Computed values

Hf2MnB2 (P4/mbm) / DFT (r2SCAN) / heat of formation: -0.64 eV/atom